Calculated properties

| compound | symmetry | system | theory | remark | result |
|---|---|---|---|---|---|
| tetragonal PtRh2Zr3 | P4/mmm, no. 123 | - | HSE06 | doubtful | density of states within about 0.2 eV of the Fermi level 0.701 states/eV per atom |
| tetragonal Sn4Au3CuLa2 | P-4m2, no. 115 | ε_biax = +1.6% in the (110) plane, all other strains zero | PBEsol | - | density of states within about 0.2 eV of the Fermi level 0.402 states/eV per atom; energy relative to the unstrained cell 6.854 meV/atom; mean in-plane stress, positive in tension 2.986 GPa |
| orthorhombic Sn3S | Pmm2, no. 25 | - | HSE06 | doubtful: the k-mesh, or the interpolation on it, may be too coarse | density of states within about 0.2 eV of the Fermi level 0.289 states/eV per atom; mean Fermi velocity 9.877 10⁵ m/s |
| tetragonal Hf5N4 | I4/m, no. 87 | -2.4% (110) biaxial strain | PBEsol | doubtful: the k-mesh, or the interpolation on it, may be too coarse | density of states within about 0.2 eV of the Fermi level 0.420 states/eV per atom |
| rhombohedral Au3Sr | R-3m, no. 166 | - | PBEsol | - | density of states within about 0.2 eV of the Fermi level 0.329 states/eV per atom; mean Fermi velocity 7.808 10⁵ m/s |
| cubic FeMn2As | F-43m, no. 216 | uniaxially strained by -0.5% along [111] | r2SCAN | doubtful | density of states within about 0.2 eV of the Fermi level 0.433 states/eV per atom; mean Fermi velocity 2.733 10⁵ m/s; spin polarisation near the Fermi level 98.06 %; largest spin moment on one atom 3.004 μB |
| orthorhombic Al4NiPtAgIr | Pmmm, no. 47 | - | LDA | - | density of states within about 0.2 eV of the Fermi level 0.312 states/eV per atom |
| hexagonal PtTe | P6_3/mmc, no. 194 | fixed MgTe cell | HSE06 | - | density of states within about 0.2 eV of the Fermi level 0.555 states/eV per atom; mean Fermi velocity 6.134 10⁵ m/s |